DFT results

compound; space group; case; functional; result; lab value
Ge2SiN4; I-42d, #122; C on the N site, site fraction 1/16; PBE; "lattice constant a 6.811 Å; unit cell dimension c 6.685 Å; ⟨d⟩ from the doped site to its 3 NNs 1.889 Å; change in cell volume per atom 1.097 %"; -
ReLiSrBaO6; F-43m, #216; Mo on the Re site, site fraction 1/4; PBE; "lattice constant a 8.082 Å; ⟨d⟩ from the doped site to its 6 NNs 1.931 Å; change in cell volume per atom 0.255 %"; -
Ga2AlIn3P6; P31m, #157; -; r2SCAN; "lattice constant a 6.936 Å; unit cell dimension c 6.622 Å"; -
AuTlP2; R3m, #160; -; PBEsol; "lattice constant a 4.040 Å; unit cell dimension c 20.03 Å; crystallographic density D_x 8.150 g cm⁻³; average nearest-neighbor distance 2.436 Å; shortest interatomic distance 2.378 Å"; -
InSb; -; -; PBEsol; lattice constant a 6.520 Å; a = 6.479 Å (zincblende)
Si2CGe; P3m1, #156; -; PBE; "lattice constant a 3.478 Å; unit cell dimension c 11.82 Å; crystallographic density D_x 3.776 g cm⁻³; average nearest-neighbor distance 2.067 Å; shortest interatomic distance 1.901 Å"; -
NbTi2CAs2; P3m1, #156; -; PBEsol; "lattice constant a 3.318 Å; unit cell dimension c 9.194 Å"; -
BiSb3S2Te4; Cm, #8; P on the S site (next to 3 Bi), site fraction 1/6; PBE+D3(BJ); "lattice constant a 7.145 Å; b 4.183 Å; unit cell dimension c 19.36 Å; ⟨d⟩ from the doped site to its 3 NNs 2.779 Å; change in cell volume per atom -1.221 %"; -